1. NaPbSeCl (space group R3m): DFT (PBEsol) bulk elastic modulus 30 GPa